Calculated properties

| crystal | space group | case | theory | remark | average volume per atom [A^3/atom] |
|---|---|---|---|---|---|
| IrCuZnAl | I-4m2 | - | PET-OMAD-S (machine-learned potential) | - | 13.1 |
| orthorhombic Ru2CuAl3 | Cmmm, No. 65 | pressurized to 7.5 GPa | DFT (PBEsol) | - | 12.6 |
| tetragonal Zn2SnSiP4 | I-4, No. 82 | - | DFT (PBEsol) | - | 20.4 |
| TaNb2VC4 | P3m1 | - | DFT (PBEsol) | - | 12.0 |
| orthorhombic Sc4As3S | Cmmm, No. 65 | - | PET-OMAD-S (machine-learned potential) | - | 19.2 |
| Ti4PtZn | Cmmm | - | r2SCAN+SOC | - | 15.9 |
| MgZnTe2 | Pmc21 | -1.2% biaxial strain in the (100) plane | DFT (PBEsol) | - | 30.2 |
| monoclinic Mn2HfGeN4 | Cm, No. 8 | - | r2SCAN meta-GGA | not the ground state | 14.9 |
| rhombohedral Ag6As2O6SeS | R3, No. 146 | - | DFT (PBEsol) | - | 17.2 |
| tetragonal Cu3Sc3SiSe8 | P-4, No. 81 | (001) biaxial strain, ε = -1.2% | DFT (PBEsol) | - | 23.7 |
| trigonal Au2Al3 | P-3m1, No. 164 | - | r2SCAN meta-GGA | - | 17.7 |
| Pt7Ag | Fm-3m | - | TM | - | 15.2 |
| Al3NAs2 | I-4m2 | - | r2SCAN meta-GGA | - | 17.7 |
| rhombohedral SrAuZnGa | R3m, No. 160 | - | DFT (PBEsol) | - | 23.0 |
| tetragonal ordered Al0.5Ga0.5Te | P4/mmm, No. 123 | - | r2SCAN meta-GGA | - | 25.0 |
| trigonal InGa2PSb2 | P3m1, No. 156 | pressurized to 2 GPa | rMS-RPBEl | - | 27.3 |